Computed values

- Ce:ZrO₂ in the antipolar Pbca phase, 12.5 cation% Ce, coherent with the (111) plane of the polar phase at 0% biaxial strain, in its own most stable orientation, one SQS supercell (Zr₂₈Ce₄O₆₄): LDA (remark: not checked against measurements) smallest pseudocubic lattice constant 5.059 Å, median of the three pseudocubic lattice parameters 5.092 Å, long-axis lattice parameter of the pseudocubic cell 5.239 Å